Compound & Space group & Functional & Result \\
\hline
CsSiI₃ & No. 160 & HSE06, on r2SCAN+rVV10's cells & pressure coefficient of the HSE06 band gap -427.3 meV per GPa; dE_g/d(ln V) (HSE06) 5.40 eV \\
S₅O₈Cl₆ & No. 5 & r2SCAN+D4 & calculated VBM–CBM gap 2.69 eV \\
sodium bismuth disulfide & No. 141 & r2SCAN & volume per atom 23.4 Å3/atom \\
YBiTe₃ & No. 156 & rev-vdW-DF2 & ΔHf -0.81 eV atom⁻¹ \\